First-principles data

Task: estimate the r²SCAN result for HfTa2W3 (Amm2) (on the lattice of TiTa2W3).
Answer: mean distance to the nearest neighbour 2.731 Å and mean distance from the Hf site to its 14 nearest neighbours 2.987 Å

Task: estimate the r²SCAN result for Pd2GeSb (Pmc21) (on the lattice of Rh2GeSb).
Answer: mean distance to the nearest neighbour 2.530 Å and mean distance from the Pd site to its 10 nearest neighbours 2.780 Å

Task: estimate the GGA-PBEsol result for S1 Se1 Sn5 Te3 (Cm, monoclinic) (remark: doubtful).
Answer: mean distance to the nearest neighbour 2.975 Å

Q: What does r²SCAN give for Rb$_{4}$AlGa$_{3}$Si$_{2}$Ge$_{2}$ (Imm2, #44) (+2.4% strain along the [001] axis, no transverse cell relaxation)?
A: The mean distance to the nearest neighbour is 2.902 Å, the shortest distance from Rb to its first shell of neighbours is 3.784 Å and the longest distance from Rb to its first shell of neighbours is 4.327 Å.

Q: What does HSE give for AgLi$_{2}$LaP$_{2}$ (P$\bar{3}$m1, #164) (+3% strain along the [0001] axis, no transverse cell relaxation)?
A: The mean distance to the nearest neighbour is 2.667 Å, the shortest distance from P to its first shell of neighbours is 2.570 Å and the longest distance from P to its first shell of neighbours is 3.057 Å.

Task: estimate the r²SCAN result for Cs$_{3}$RbSe$_{2}$ (P$\bar{4}$m2, #115) (in the unit cell of Cs$_{3}$RbTe$_{2}$).
Answer: mean distance to the nearest neighbour 3.832 Å and mean distance from the Se site to its 8 nearest neighbours 3.841 Å

Q: What does r²SCAN give for SrPbSeO$_{6}$ (P312, #149) (in the unit cell of SrPbTeO$_{6}$)?
A: The mean distance to the nearest neighbour is 1.964 Å and the mean distance from the Se site to its 6 nearest neighbours is 1.836 Å.

Task: estimate the r²SCAN result for ScInN$_{2}$ (R3m, #160) (+1.5% strain along the [0001] axis, no transverse cell relaxation).
Answer: mean distance to the nearest neighbour 2.130 Å, shortest distance from Sc to its first shell of neighbours 2.110 Å and longest distance from Sc to its first shell of neighbours 2.126 Å

Q: What does GGA-PBEsol give for CuInSn (P2/m, #10)?
A: The mean distance to the nearest neighbour is 2.783 Å, the lattice constant a is 6.450 Å, the lattice constant b is 3.012 Å, the lattice constant c is 6.505 Å and the mean distance from the Cu site to its 11 nearest neighbours is 2.852 Å.

Task: estimate the r²SCAN result for PtAg$_{2}$Cu (Cmmm, #65) (in the unit cell of PtPd$_{2}$Cu).
Answer: mean distance to the nearest neighbour 2.696 Å and mean distance from the Ag site to its 12 nearest neighbours 2.721 Å

Task: estimate the r²SCAN result for AgAu5Cd2 (I4/mmm) (on the lattice of AgAu5In2).
Answer: mean distance to the nearest neighbour 2.921 Å and mean distance from the Cd site to its 12 nearest neighbours 2.970 Å

Task: estimate the r²SCAN result for CsKAs$_{2}$O$_{4}$ (C2, #5) (in the unit cell of CsKSb$_{2}$O$_{4}$).
Answer: mean distance to the nearest neighbour 2.031 Å and mean distance from the As site to its 4 nearest neighbours 1.981 Å